Computed values

## Ag2F6Zr (P21/c, No. 14)
DFT-r2SCAN results
elastic stiffness constant C11: 25.1 GPa
elastic stiffness constant C12: 19.6 GPa
elastic stiffness constant C13: 13.8 GPa
elastic stiffness constant C22: 28.8 GPa
elastic stiffness constant C23: 17.8 GPa
elastic stiffness constant C33: 20.4 GPa

## Y5P4O (I4)
DFT-r2SCAN results
Im ε_inter at ħω = 3 eV: 7.7
Im ε_inter at ħω = 5 eV: 7.9

## Bi2Ga4In5 (C2/m, No. 12)
DFT-r2SCAN results
absorption cross section per unit volume of a small sphere in water from 400 to 700 nm: 8.3 μm²/μm³
absorption cross section per unit volume of a small sphere in water from 700 to 1350 nm: 2.4 μm²/μm³

## Fe8O9 (P-1, No. 2)
r²SCAN+U results
elastic stiffness constant C44: 68.8 GPa
elastic stiffness constant C55: 69.8 GPa
elastic stiffness constant C66: 63.0 GPa
elastic stiffness constant C14: -3.7 GPa
elastic stiffness constant C15: 5.4 GPa
elastic stiffness constant C16: 0.9 GPa